Formula; Space group; Theory; Remark; Bulk modulus K [GPa]
O4Sr3V; P2/c; PET-OMat-S (machine-learned potential); -; 94
CaLa2O6Ti; C2/m; MACE-MPA-0 (machine-learned potential); -; 130
Ba2SrCd2; P-3m1; MACE-MPA-0 (machine-learned potential); -; 16
O7Sb2Zn2; C2/m; Hartree-Fock; -; 99
Rb2Zn2OSeS; Cm; MACE-MPA-0 (machine-learned potential); -; 24
Al4P2Sb3Sc; P1; GGA-PBEsol; -; 60
TiCoAl5; P4/mmm; EAM (force field); doubtful: it relaxed to a cell whose proportions differ from the given one's by over 8%; 78
Sc3H2FBr3I3; Cm; rVV10; -; 33
Mg2PbSe4Sn; Pmm2; GGA-PBEsol; -; 58
GeSi5Sn2; Pm; PET-OMat-S (machine-learned potential); -; 65
AgAu3Zr2; P4mm; PET-OMat-S (machine-learned potential); -; 130
Br4K3Rb; Cmmm; PET-MAD-S 1.6+D3(BJ) (machine-learned potential); -; 15